## amorphous In-Ga-Zn oxide (In:Ga:Zn = 1:1:4), Ga atom (bonded to 4 O; 3.29 Å from the defect) at an O vacancy holding one H (charge +1; as H on metal; the missing O was bonded to 1 Ga and 2 Zn; nearest metals Ga at 1.7 Å, Zn at 1.9 Å, Zn at 2.9 Å, Ga at 3.4 Å and Zn at 3.4 Å)
HSE06 on r2SCAN geometries results
remark: such values missed their lab check; a learned potential made the glass
⁷¹Ga quadrupole coupling constant (C_Q): -9.5 MHz

## trisilylamine adsorbed on bare Rh(111), coverage 1.01 per nm², reacted: split into Si3NH3 (on Rh) and 6 × H (on Rh), 6 Si-H bonds opened
r2SCAN+rVV10 results
shortest Si_ads–Rh_surf bond distance: 2.30 Å
shortest N_ads–Rh_surf bond distance: 2.20 Å
shortest H_ads–Rh_surf bond distance: 1.78 Å

## dangling bond on a silicon atom with two nitrogen and one oxygen nearest neighbors, in the vicinity of the Si$_4$O$_5$N$_2$/Si(001) interface, 4.1 Å into the amorphous Si4O5N2 from interface 1, total charge 0, reaction: Si-H + HF → Si-F + H2
r2SCAN+rVV10 results
remark: one path at one site in one model; an end point may not be fully relaxed; the products have a lower arrangement; not checked against measurements
final-state energy relative to the isolated neutral passivated site and gas-phase HF: -1.38 eV

## *SiH$_2$Cl$_2$ → *SiHCl$_2$ + *H over Mo(110)
rev-vdW-DF2 results
remark: it probably has a faster way to split; further bonds break past the saddle
length of the breaking Si-H bond in the transition state: 1.92 Å
ν$_{imag}$ of the transition state (magnitude, slab frozen): 365 cm-1
net Bader charge of the adsorbate at the transition state: -0.86 e
ΔZPE‡ (forward): -0.04 eV

## diamond cubic Si, substitutional As paired with substitutional Pt (As$_{Si}$–Pt$_{Si}$), charge 0, spin 1/2, about Cs symmetry, nucleus: As with 3 Si at 2.37 to 2.38 Å and 1 Pt at 2.43 Å, part of the defect, 2.43 Å from the atom with the most spin
r2SCAN on HSE06 geometries results
remark: the isotropic part lacks core polarization; in a test radical the isotropic part was over 25% off the all-electron value
A$_{iso}$(⁷⁵As): -36.4 MHz
⁷⁵As dipolar hyperfine coupling A$_{dip}$ (A∥ = A$_{iso}$ + 2A_dip): -2.09 MHz

## Al$_6$Re [No. 63], geometry optimized at the r²SCAN level, axis convention b < a < c
r2SCAN + SOC results
average carrier speed at the Fermi level: 5.86 ×10⁵ m/s

## perovskite SrGeO3, stress-free, space group Pm-3m
r2SCAN+rVV10 results
remark: not checked against measurements; its symmetry isn't settled
ECoN(Ge): 6
maximum deviation of germanium from its ideal crystallographic position: 0.00 Å
maximum deviation of oxygen from its ideal crystallographic position: 0.00 Å

## ZnInGaO4 [R3m], N on O's site, ordered model, (3 Ga + 1 Zn)-coordinated O site, neutral, 1 unpaired electron, averaged over directions
PBEsol (partly with r2SCAN force constants) + T-matrix and Boltzmann transport results
remark: the same calculation in r2SCAN missed its lab check; leaves out scattering by the defect's spin or reorientation; the real, disordered material conducts heat much less well
lattice thermal conductivity at room temperature for a defect concentration of 1 × 10¹⁷ cm⁻³: 23.2 W m⁻¹ K⁻¹
300 K lattice thermal conductivity at a defect density of 1E18 cm-3: 23.2 W m⁻¹ K⁻¹
lattice thermal conductivity at room temperature for a defect concentration of 1 × 10¹⁹ cm⁻³: 23.1 W m⁻¹ K⁻¹
lattice thermal conductivity κ$_L$ (300 K, 1e20 defects/cm³): 22.4 W m⁻¹ K⁻¹
κ$_L$ at room temperature with 1 × 10²¹ defects/cm³: 18.5 W m⁻¹ K⁻¹

## Mo:Hf$_{0.5}$Zr$_{0.5}$O$_2$, monoclinic P21/c, with Mo on 12.5% and compensating vacancies on 6.25% of the cation sites, fully relaxed, single Zr$_{14}$Hf$_{12}$Mo$_4$O$_{64}$ SQS
HSE06 results
remark: not checked against measurements
smallest of the three pseudocubic lattice parameters: 5.106 Å
intermediate axis length of the pseudocubic unit cell: 5.153 Å
longest pseudocubic axis: 5.371 Å

## gas-phase dissociative electron attachment e⁻ + SnMeI3 → SnI3 + CH3⁻
B2GP-PLYP-D3(BJ)//ωB97X-D3(BJ) results
remark: not checked against measurements
thermochemical threshold at 0 K: 2.59 eV

## the reaction CH3CH(CH3)NH2* → CH3CH(CH3)NH* + H* on Al-terminated θ-CuAl2(001)
harmonic transition-state theory on RPBE//rev-vdW-DF2 results
log10 of the rate constant of the forward reaction in s⁻¹ at 200 °C: 4.8
log10 of the rate constant of the forward reaction in s⁻¹ at 300 °C: 6.2
log10 of the rate constant of the forward reaction in s⁻¹ at 400 °C: 7.3
log10 of the site-normalized backward rate constant in s⁻¹ at unit coverages, 300 °C: 3.3
log10 of the probability of reaction per surface impingement from the gas at 300 °C: -6.7

## BCl$_3$ at bare θ-TaN(0001) with Ta termination, associative (non-dissociative) adsorption at 1.12 nm⁻²
rev-vdW-DF2 results
remark: the same calculation in r2SCAN+rVV10 missed its lab check; the surface is metastable, as it has a lower form; at best metastable, as a reacted form is lower in r2SCAN+rVV10
adsorption energy E$_{ads}$ (negative = exothermic): -2.50 eV

## reaction Ru(cymene)(chd)* + O* → Ru(cyclo[CH2CHCHCHCHCH])(cymene)* + OH* on Ru(10-11), chd: 1,3-cyclohexadiene, cymene: p-cymene
harmonic transition-state theory on RPBE//rev-vdW-DF2 results
log10 of the forward rate constant in s⁻¹ at 200 °C, per site at unit coverages: -7.9
log10 of the forward rate constant in s⁻¹ at 300 °C, per site at unit coverages: -4.3
log10 of the forward rate constant in s⁻¹ at 400 °C, per site at unit coverages: -1.7
log10 of the site-normalized backward rate constant in s⁻¹ at unit coverages, 300 °C: -18.4

## amorphous SiO$_2$ with 4.1 OH/nm², reaction [C2H3O2]* + Hf(NEtMe)4 → NEtMe* + [C2H3O2]Hf(NEtMe)3 (Hf(NEtMe)4 = tetrakis(ethylmethylamido)hafnium) at a full inhibitor layer of acetic acid (bound by AcOH + OH* → C2H3O2* + H2O; 3.4 per nm²), less one molecule per cell,, in-plane cell area 1.45 nm²
r2SCAN+rVV10 results
remark: not checked against measurements; from a constrained structure, not a true saddle; one patch of a glass that a learned potential made; the slab has a lower form
apparent barrier (transition state vs. separated reactants): -0.36 eV
activation barrier from the adsorbed state: 0.61 eV

## a-InGaZnO (In:Ga:Zn = 4:1:1), O atom (bonded to 4 In; 3.20 Å from the defect) at an O vacancy holding one H (charge -1; as H on metal; the missing O was bonded to 3 In and 1 Zn; nearest metals Zn at 1.6 Å, In at 2.1 Å, In at 2.2 Å, In at 3.6 Å and In at 3.7 Å)
r2SCAN results
remark: such values missed their lab check; a learned potential made the glass; it may ionize in a larger cell; metals trap two of the electrons, and in HSE06 such forms are almost never as stable as charge +1; includes a lasting rearrangement of the glass
¹⁷O C_Q: -2.76 MHz
quadrupolar asymmetry parameter η$_Q$: 0.65

## gaseous Si3H8, name: trisilane
r2SCAN-D4//ωB97X-D3(BJ) results
remark: this method's mean absolute error is over its lab check's limit
vertical ionization potential: 9.78 eV